fully H-passivated, Si-terminated 4H-SiC(0001), one H per top Si, recoil ejection of C from the surface, kick 50° from the outward normal at a random open azimuth to the C atom, which has 4 C-Si bonds to the surface and lies 2.10 Å below the highest atom, 0.98 nm² cell at 0 K, one trajectory after a recoil of 21.06 eV by r2SCAN molecular dynamics -> magnetic moment within the C's atomic spheres (at 47.19 fs) 0.87 μB, magnetic moment within the C's atomic spheres (at 56.82 fs) 0.98 μB, magnetic moment within the C's atomic spheres (at 68.33 fs) 1.00 μB, magnetic moment within the C's atomic spheres (at 80.17 fs) 1.01 μB